rev-vdW-DF2 run on substitutional Mg at a lattice site 4.0 Å below the ferromagnetic Co(0001) surface finished: Mg height above the topmost atoms of the clean surface = -3.92 Å, off-site displacement of Mg = 0.05 Å, Mg–Co NN distance = 2.52 Å, net charge on magnesium (Bader partitioning) = 1.48 e, change in the slab's magnetic moment = -2.6 μB, maximum host-atom displacement Δr_max = 0.11 Å
r2SCAN-D4/SMD//B3LYP-D4 with 12 explicit outer waters run on the aqueous equilibrium HNCS ⇌ NCS⁻ + H⁺, ligand, in any protonation state: thiocyanate (remark: the method's mean absolute error on like measurements is 2.0 log units; a structure keeps a stray imaginary mode) finished: pK_a at 25 °C = -2.5
r2SCAN+rVV10 run on ZrO2:Ga (Pca2₁, 6.25% cation-site substitution, 1.56% of O sites vacant for charge balance), (001) film, εxx = εyy = +2%, single SQS cell (Zr30Ga2O63) finished: effective coordination number of gallium = 4.6, average length of bonds to Ga = 1.944 Å, effective coordination number of zirconium = 6.3, average length of bonds to Zr = 2.145 Å, effective coordination number of oxygen = 3.2, average length of bonds to O = 2.133 Å
rev-vdW-DF2 on r2SCAN+rVV10 geometries run on Bi adatom on a free-standing 1T-SnS2 monolayer containing a single top-layer S vacancy (remark: the same calculation in r2SCAN+rVV10 missed its lab check) finished: Eb at the lowest-energy site, relative to the free atom (positive = bound) = 2.21 eV, most favorable site energy, adatom on the perfect sheet as reference = -0.79 eV
LAK on r2SCAN geometries run on amorphous In-Zn-O with In:Zn = 5:1, O atom (bonded to 4 In; 3.35 Å from the defect) (the lower in coupling of 2 such) at an O vacancy holding one H (charge -1; as H on metal; the missing O was bonded to 3 In; nearest metals In at 1.9 Å, In at 2.0 Å, In at 2.4 Å, In at 2.7 Å and Zn at 4.0 Å) (remark: such values missed their lab check; a learned potential made the glass; the structure isn't a minimum in HSE06; it may ionize in a larger cell; metals trap two of the electrons, and in HSE06 such forms are almost never as stable as charge +1) finished: ¹⁷O quadrupolar coupling constant C_Q = 1.25 MHz
hybrid DFT (HSE06) run on V_O near the Al2O3/4H-SiC(0001) interface, amorphous Al2O3 on 4H-SiC(0001) (Si face), interface no. 1, 3.4 Å from the interface into the Al2O3, site with 3 Al nearest neighbours (remark: one site in one model; includes a wider rearrangement of the stack; not converged with the cell's size; a lower structure may be missing; this method missed its lab check) finished: U_eff (q = +1) = -2.11 eV
r2SCAN+rVV10 run on amorphous Al2O3 with 7.2 OH per nm², carrying the product of Mo(cht)(CO)3 → Mo(cht)(CO)2* + CO, reaction Mo(cht)(CO)2* + H2 → Mo(cht)(CO)2(H2) (which leaves the surface), 1.11 nm² supercell (remark: not checked against measurements; one patch of a glass that a learned potential made; the slab has a lower form) finished: activation barrier from the adsorbed state = 0.82 eV, transition-state level, with the zero of energy at the separated reactants = 0.69 eV, reaction energy from the separated reactants to the adsorbed products = 0.35 eV, ΔE_rxn (separated reactants → separated products) = 1.45 eV, ΔE_des (gaseous product) = 1.11 eV
hybrid DFT (HSE06) run on 4H-silicon carbide (No. 186), Ga_Si, 4H polytype, charge 0, spin 1/2, on the hexagonal site of Si, about C1 symmetry, nucleus: Si with 4 C at 1.85 to 1.89 Å, 1.85 Å from the atom with the most spin (remark: the isotropic part lacks core polarization) finished: smallest-magnitude principal value of the ²⁹Si hyperfine tensor = 15.6 MHz, ²⁹Si hyperfine parameter A2 (principal values ordered by magnitude) = 16.1 MHz, largest-magnitude principal value of the ²⁹Si hyperfine tensor = 16.7 MHz
PBEsol + Landauer transport run on C11b MoSi2(110) / 4 atomic planes of hcp Ti(0001) / C11b MoSi2(110) junction, bottom/middle/top, surface cell ratio 3:7:3, ε_max = 0.6%, in-plane rotation of close-packed rows between adjacent crystals 19° (lower interface), 19° (upper interface) (remark: the same calculation in r2SCAN missed its lab check on sharp joins of pure metals; an idealized interface; sensitive to the cell, as the crystal has few channels) finished: Sharvin-corrected specific resistance = 20.9 fΩ m², mean reflection coefficient for electrons = 71.3 %, conductance per area from the Landauer formula = 0.03404 ×10¹⁵ S/m²
DFT (r2SCAN) run on wurtzite-structure AlN containing 8.33 at.% magnesium and 8.33 at.% hafnium relative to total cations, (0001) film, εxx = εyy = 0%, single SQS cell (Al40Mg4Hf4N48) (remark: the same calculation in r2SCAN+rVV10 missed its lab check) finished: kt^2 = 10.5 %
HSE06 on r2SCAN geometries run on amorphous In-Ga-Zn oxide (In:Ga:Zn = 4:2:3), Zn atom (bonded to 4 O at 1.92 to 2.02 Å), defect-free, quenched sample 4 (remark: such values missed their lab check; a learned potential made the glass) finished: ⁶⁷Zn quadrupole coupling constant (C_Q) = 35.7 MHz
HSE06 on r2SCAN geometries run on InGaZnO4 in a low-density amorphous state at 4.75 g/cm³, H atom (neighbours Ga at 1.62 Å (which has 3 O), In at 2.19 Å (3 O); nearest O at 2.70 and 2.83 Å) at an O vacancy holding one H (charge 0; as H on metal; the missing O was bonded to 1 In, 1 Ga and 1 Zn; nearest metals In at 1.8 Å, Zn at 2.0 Å, Ga at 2.3 Å, In at 3.7 Å and Zn at 4.1 Å) (remark: a learned potential made the glass; this form is never the stable one in HSE06) finished: s-orbital spin population in the atom's PAW sphere = 0.027 electrons